| Crystal | Symmetry | System | Functional | Remark | Result |
|---|---|---|---|---|---|
| free-standing β-Ga₂O₃ (010) slab (C2/m phase) with 10 cation layers | - | hkl for a 12.2 × 3.0 × 5.8 Å cell, 3 O_ads (peroxo) per 69 Å² cell per side | r2SCAN+rVV10 | not checked against measurements | mean bond length in cation layer 1 (counted from the surface, mean of both faces) 1.882 Å; mean bond length in cation layer 2 (counted from the surface, mean of both faces) 1.925 Å; mean bond length in cation layer 3 (counted from the surface, mean of both faces) 1.922 Å; mean bond length in cation layer 4 (counted from the surface, mean of both faces) 1.928 Å; mean bond length in cation layer 5 (counted from the surface, mean of both faces) 1.929 Å |
| single V atom on freestanding monolayer 1H-WS₂ with one W and three adjacent S atoms removed from the upper face | - | at the site where it settles coming from above, 77 atoms per repeat unit of the sheet | HSE06+rVV10 on r2SCAN+rVV10 geometries | - | highest filled level relative to the vacuum (on the atom's side) -6.02 eV; lowest empty level relative to the vacuum (on the atom's side) -5.43 eV |
| 4H-SiC(0001), with one OH on each top Si atom | - | band of the Si-O stretch of OH bonded to Si (the higher in wavenumber of 2 such; one mode per cell) at the reacting site before the step O-H* + MoO2Cl2 → O-MoO2Cl* + HCl, 1.0 nm² cell | rev-vdW-DF2 | not checked against measurements; an idealized termination | infrared intensity (per cell, field normal to the surface) 260 km/mol |
| otherwise H-passivated diamond(001)-2×1 | - | reaction NH2* → NH* + H* (decomposition of an adsorbed fragment; the group's H moves to a surface C atom that is bonded to its site) at the two atoms of one dimer (C-NH2 and bare C), lateral cell area of 1.01 nm² | r2SCAN+rVV10 | this method missed its lab check on barriers | activation barrier (from the start of the path) 1.55 eV; reverse barrier 1.82 eV |
| amorphous gallium-zinc oxide (1:5 Ga:Zn) | - | O atom (bonded to 1 Ga and 3 Zn; 3.87 Å from the defect) at an O vacancy with one H 2.6 Å away (charge -1; as H on metal; the missing O was bonded to 1 Ga and 2 Zn; the metals nearest to the vacant site are Zn at 1.4 Å, Zn at 1.5 Å, Zn at 1.8 Å, Ga at 2.5 Å and Zn at 2.9 Å) | HSE06 on r2SCAN geometries | such values missed their lab check; a learned potential made the glass; it may ionize in a larger cell; metals trap two of the electrons, and in HSE06 such forms are almost never as stable as charge +1 | quadrupole coupling C_Q of ¹⁷O 3.01 MHz |
| amorphous indium-gallium oxide (3:1 In:Ga) | - | In atom (bonded to 5 O; to 6 O without the defect; 3.01 Å from the defect) at interstitial H (charge -1; as H on metal; nearest metals In at 1.7 Å, In at 2.0 Å, In at 3.0 Å, In at 3.3 Å and In at 3.4 Å) | DFT (r2SCAN) | not checked against measurements; a learned potential made the glass; usually not the lowest form at this charge; without the cell's charged background, about 0.2 eV higher per unit of positive charge; with the core hole its sign may differ | initial-state In 1s binding-energy shift (relative to its element's mean in the defect-free film) 0.15 eV; initial-state In 1s binding-energy shift (relative to the same atom without the defect) 0.12 eV |
| Si₄O₅N₂ glass | - | reaction Si-N + H2 → Si-H + H-N of one molecule with one Si-N bond, a single 1.71 Å bond taken as typical, Si under attack has 1 Si–O and 3 Si–N bonds, leaving N bridges 3 Si with angles of 113° and 119° to the attacked bond | rev-vdW-DF2 on r2SCAN+rVV10 geometries | barely checked against measurements; a learned potential made the glass; probably about 0.2 eV too low, to judge by coupled cluster on molecules; the attacked bond doesn't fully break | transition-state energy (relative to the free gas and the empty glass) 2.57 eV; activation barrier (from the molecule's lowest state beside the bond) 2.62 eV |
| monoclinic HfO2 | P21/c | Sr on Hf's site next to interstitial Cu, charge +2, spin 1/2, about C1 symmetry, nucleus: Cu with 4 O at 1.81 to 1.83 Å and 2 Hf at 2.58 to 2.59 Å, part of the defect, 3.7 Å from the atom with the most spin | hybrid DFT (HSE06) | not checked against measurements | quadrupole coupling eQVzz/h of ⁶³Cu 59.8 MHz; field-gradient asymmetry η 0.16 |
| gaseous AlH2(PH3) | - | name: dihydrido(phosphine)aluminium | G0W0@ωB97X-D3(BJ)//ωB97X-D3(BJ) | not checked against measurements | binding energy of occupied level 7 (counted from the highest, with levels of like energy grouped) 15.1 eV; binding energy of occupied level 8 (counted from the highest, with levels of like energy grouped) 22.3 eV |
| luzonite Ga₀.₇₅Al₀.₂₅As | - | barium substituting for aluminum, chemically ordered alloy | hybrid DFT (HSE06) | not checked against measurements | highest stable charge 1 e; lowest stable charge -1 e |
| clean (101) face of anatase-phase TiO₂ | - | etch step CF3I(g) → CF3 (on 1 O and 1 Ti) + I (on 1 Ti) (CF3I breaking its C-I bond), 1.16 nm² slab model | r2SCAN+rVV10 | - | I-C distance at the transition state (a bond that the reaction breaks) 2.98 Å; lower bound on the transition state's imaginary frequency 311 cm-1 |
| amorphous mixed oxide of indium, gallium and zinc in the atomic proportions 2:3:1 | - | Ga atom (bonded to 4 O at 1.83 to 1.91 Å) (the higher in coupling of 2 such), defect-free quenched configuration #5 | DFT (r2SCAN) | such values missed their lab check; a learned potential made the glass | quadrupole coupling C_Q of ⁷¹Ga -14.6 MHz; field-gradient asymmetry η 0.59 |
| extra Ge atom in amorphous sp²-bonded BN | - | q = +1, midgap Fermi level, mean over the most stable site in each supercell | PBEsol on r2SCAN geometries | not checked against measurements; the glass is a bond-switching model; the guest binds to a flaw of the glass in some cells; the glass settled further in some cells | solution energy (against bulk Ge) 0.51 eV; solution energy (against a free Ge atom) -3.64 eV |
| IrO₂ | P4₂/mnm | manganese at an interstitial site | DFT (r2SCAN) | not checked against measurements | solution energy (against bulk Mn) 0.85 eV |
| otherwise H-covered Ge(001)-2×1 | - | band of the antisymmetric Ge-H stretch of GeH3 bonded to Ge (4 modes per cell) at the reacting site after the step Ge2H6(g) → GeH3* + GeH3* (at the two atoms of one dimer (bare Ge and bare Ge)), 2.6 nm² cell | DFT (PBEsol) | not checked against measurements; the product may have lower forms; rough, from few k-points | infrared intensity (per cell, summed over both in-plane directions) 570 km/mol |
| cubic Y₂O₃ | - | hafnium substituting for yttrium, Y site type: 6 × O at mean 2.28 Å, spin polarization 1 μB at q = 0 and 0 μB at q = -1, metastable minimum used for q = -1 | DFT (r2SCAN) | a lower electronic state was found; one charge would lose its carrier to a band; such barriers missed their lab check, and real ones can be far lower | classical capture barrier from the configuration-coordinate curves (electron capture at charge 0) 0.26 eV; Marcus capture barrier (electron capture at charge 0) 0.26 eV |